r²SCAN run on MgZnO2 [Pmc21], Ta on Mg's site, an ordered alloy (remark: the spin is unsure) finished: unpaired-spin count for q = +3 = 0.0, unpaired-spin count for q = +2 = 1
r²SCAN run on MgSe8Zn7 [#216], Bi_Se defect, an ordered alloy, on the 16e site with 4 Zn neighbours at a mean 2.47 Å (remark: the spin is unsure) finished: unpaired-spin count for q = +1 = 2, unpaired-spin count for q = 0 = 1, unpaired-spin count for q = -1 = 0.0, on-site magnetic moment of Bi in the +1 charge state, integrated over the PAW sphere = 0.80 μ_B, on-site magnetic moment of Bi in the 0 charge state, integrated over the PAW sphere = 0.39 μ_B
r²SCAN run on AlInP2 [#115], Pd_i defect (remark: the spin is unsure; a lower state may be missing) finished: unpaired-spin count for q = +1 = 1, unpaired-spin count for q = 0 = 0.0, on-site magnetic moment of Pd in the +1 charge state, integrated over the PAW sphere = 0.22 μ_B